First-principles data

MoSn3S8 (space group R-3m, #166), (0001) biaxial strain, ε = +1.2%
functional: r2SCAN
average DOS within approximately ±0.4 eV of the Fermi level: 0.449 states/eV per atom
strain-induced change in total energy: 1.733 meV/atom
mean in-plane normal stress in the tension-positive convention: 1.003 GPa

TaVO5 (space group Pmc21), on the lattice of TaNbO5
functional: r2SCAN
calculated E_g^dir: 2.159 eV

Hf4TiTa5Si6 (space group P3, #143)
functional: PET-OMAD-S (machine-learned potential)
remark: without LO-TO splitting
maximum zone-center phonon frequency (no LO-TO splitting): 407 cm^-1

MgCuH3F (space group Amm2, #38)
functional: PET-MAD-S 1.6 (machine-learned potential)
volume per atom: 10 A^3/atom

RbAg4In6 (space group P-6m2, #187)
functional: r2SCAN
mass per unit volume: 7.494 g/cc
average nearest-neighbor distance: 2.973 Å
cell parameter a: 8.209 Å
unit-cell parameter c: 4.579 Å
Ag-site bond distance averaged over the first neighbor shell: 2.945 Å

Na6PBi (space group P-6m2, #187), (0001) biaxial strain, ε = +2.25%
functional: PBEsol0
calculated E_g^dir: 0.942 eV

TiVO4 (space group Pc, #7), uniaxial [001] strain of +1%
functional: PBE
volume per atom: 10 A^3/atom

ordered In0.75Ga0.25Sb (space group P-43m, #215)
functional: PBE
remark: doubtful
lowest ω_opt(Γ) (< 0 if imaginary): 34.22 cm^-1

InGaAlAs3 (space group Cm, #8)
functional: PBEsol
electron effective mass: 0.04 mₑ

CaZnCl4, sheet, on the lattice of CaCdCl4
functional: HSE06@PBE
E_vac − E_VBM: 8.8 eV

Th2SbPTe2 (space group P-4m2, #115)
functional: r2SCAN
mass per unit volume: 8.487 g/cc
average nearest-neighbor distance: 3.154 Å
cell parameter a: 4.341 Å
unit-cell parameter c: 9.053 Å
average distance from the Sb site to its 8 nearest neighbors: 3.098 Å

ZrSeTe (space group P3m1, #156)
functional: optB88-vdW
remark: doubtful: it includes the strain energy of another functional's geometry
heat of formation: -1.2 eV per atom